DFT results

At the r²SCAN+rVV10 level, Cs2RbAgCl4 in Cmcm shows a mean atomic volume of 35.5 Å³ per atom.